First-principles data

Within rev-vdW-DF2, Al(CH3)2* → Al(CH3)* + CH3* on the Al/Cu-terminated θ-CuAl2(101) surface is found to have a Al-C distance in the transition state (breaking bond) of 2.56 Å, a magnitude of the transition state's imaginary frequency (rigid slab) of 86 cm-1, a net Bader charge on the adsorbate in the transition state of 0.13 e and a zero-point correction to the forward barrier of 0.00 eV.
the reaction Al(C2H5)(Cp)* → Al(Cp)* + C2H5* on Al-terminated Ni2Al3(10-11) was studied in rev-vdW-DF2 (remark: the barrier may be far too high, as the path may not begin at the reactant's lowest pose), where its Al-C distance in the transition state (breaking bond) equals 3.54 Å, its magnitude of the transition state's imaginary frequency (rigid slab) equals 74 cm-1 and its zero-point correction to the forward barrier equals -0.06 eV.
the dissociation of adsorbed Al(CH3)2Cl into adsorbed Al(CH3)Cl and CH3 on the Al/Co-terminated CoAl(110) surface bearing 3.3 CH2CHCH2 per nm² (0.91 nm² cell) was studied in rev-vdW-DF2 (remark: the barrier may be too high, as the path starts above the reactants' lowest state; the saddle has no imaginary mode on a rigid slab), where its Al-C distance in the transition state (breaking bond) equals 3.10 Å, its net Bader charge on the adsorbate in the transition state equals 0.19 e and its zero-point correction to the forward barrier equals 0.02 eV.
Within rev-vdW-DF2, the reaction Al(CH3CH(CH2)CH3)2(EtCp)* → Al(CH3CH(CH2)CH3)2* + (EtCp)* on Al-terminated NiAl(100) (remark: the path may not begin at the reactant's pose; further bonds break past the saddle) is found to have a Al-C distance in the transition state (breaking bond) of 2.50 Å, a magnitude of the transition state's imaginary frequency (rigid slab) of 335 cm-1, a net Bader charge on the adsorbate in the transition state of -2.98 e and a zero-point correction to the forward barrier of -0.02 eV.
the reaction Al(C2H5)3Br* → Al(C2H5)2Br* + C2H5* on Al-terminated D023-ZrAl3(110) was studied in rev-vdW-DF2, where its Al-C distance in the transition state (breaking bond) equals 2.98 Å, its magnitude of the transition state's imaginary frequency (rigid slab) equals 20 cm-1, its net Bader charge on the adsorbate in the transition state equals -0.84 e and its zero-point correction to the forward barrier equals 0.01 eV.
scission of surface-bound Al(CH3)3 into surface-bound Al(CH3)2 and CH3 on Co(0001) was studied in rev-vdW-DF2 (remark: it probably has a faster way to split; an earlier saddle may be higher; a reactant or product has no intact minimum; further bonds break past the saddle), where its Al-C distance in the transition state (breaking bond) equals 2.74 Å, its magnitude of the transition state's imaginary frequency (rigid slab) equals 73 cm-1 and its net Bader charge on the adsorbate in the transition state equals 0.34 e.